r2SCAN meta-GGA run on VAl2 [No. 65], constrained to the TiAl2 lattice finished: electron-phonon coupling constant λ = 0.428, electrons' mean free path at 300 K = 3.728 nm
PBEsol+D3 run on Sn7Ge3PbSi [No. 156], under 4.5 GPa pressure finished: density of states within about 0.4 eV of the Fermi level = 0.093 states/eV per atom
BLYP run on La2AuAg3 [No. 25] finished: energy of formation = -0.6 eV/atom
r2SCAN meta-GGA run on AgZn2GaSe4 [No. 121], -1.2% uniaxial strain parallel to [110] (remark: without LO-TO splitting) finished: top optical phonon = 251 cm-1
B1WC run on RbMgBi [No. 129], -0.75% isotropic strain within the (110) plane finished: volume = 34 Å³/atom
DFT-LDA run on Mg4SiGeO8 [F-43m] finished: hole mass (harmonic mean over directions) = 2.114 m_e
r2SCAN+D3(BJ) run on Ba2LaNbO6 [No. 12], -1% uniaxial strain parallel to [010] finished: lowest optical phonon at the zone centre (negative if imaginary) = 62.50 cm⁻¹, mean electronic relative permittivity = 4.502, long-wavelength refractive index (mean over directions) = 2.122
r2SCAN meta-GGA run on Nb3Au2 [No. 139], +3% [100] uniaxial strain, lateral dimensions fixed finished: mean distance to the nearest neighbour = 2.874 Å, shortest distance from Au to its first shell of neighbours = 2.871 Å, longest distance from Au to its first shell of neighbours = 3.504 Å
HSE06 hybrid DFT run on Cs2PtF4Cl2 [I4/mmm], -2% uniaxial strain along [001] finished: computed smallest direct gap = 3.531 eV
HSE06 hybrid DFT run on Ca2Co2BSi [No. 71], -3% isotropic strain within the (100) plane finished: computed band gap = 0.0 eV
r2SCAN meta-GGA run on PbNb2O6 [No. 12] (remark: without LO-TO splitting) finished: top optical phonon = 834 cm-1
LDA+U run on LiFeO6Cl [No. 149] finished: net moment = 0.2 μB/atom
r2SCAN meta-GGA run on LiAg3In2Cl6 [C2] finished: density = 4.293 g/cm³, mean distance to the nearest neighbour = 2.639 Å, lattice constant a = 6.751 Å, lattice constant b = 13.66 Å, lattice constant c = 6.789 Å, β of the conventional cell = 107.2 °
HSEsol run on Mg6La4LiAg [No. 42] finished: density of states within about 0.4 eV of the Fermi level = 0.612 states/eV per atom
PET-MAD-S 1.6 (machine-learned potential) run on stannite Cu2CdSnS4 [No. 121], +1.2% uniaxial strain parallel to [100] finished: lowest optical phonon at the zone centre (negative if imaginary) = 60.44 cm⁻¹
N12 run on CdHg4Se5 [No. 82] (remark: without LO-TO splitting) finished: top optical phonon = 176 cm-1